| crystal | space group | system | functional | remark | result |
|---|---|---|---|---|---|
| trigonal BaHfSb2O8 | P-3m1, #164 | - | r²SCAN+D3(BJ)-ATM | - | lowest optical phonon at the zone centre (negative if imaginary) -59.40 cm⁻¹; mean electronic relative permittivity 3.309; long-wavelength refractive index (mean over directions) 1.819; birefringence (extraordinary less ordinary index) -0.025 |
| rhombohedral K2RbBiF6 | R3, #146 | under biaxial strain of +3% in the (11-20) plane, other dimensions fixed | PBEsol | - | lowest optical phonon at the zone centre (negative if imaginary) 67.67 cm⁻¹; mean electronic relative permittivity 2.135; long-wavelength refractive index (mean over directions) 1.461 |
| TiAl7 | P2/m | - | PBEsol | - | lowest optical phonon at the zone centre (negative if imaginary) 100.5 cm⁻¹; electron-phonon coupling constant λ 0.414; electrons' mean free path at 300 K 9.216 nm |
| tetragonal NbAl2Mn3 | P4/mmm, #123 | in the HfAl2Mn3 lattice | PET-OMat-S (machine-learned potential) | doubtful: it relaxed to a cell whose proportions differ from the given one's by over 8% | lowest optical phonon at the zone centre (negative if imaginary) 122.0 cm⁻¹ |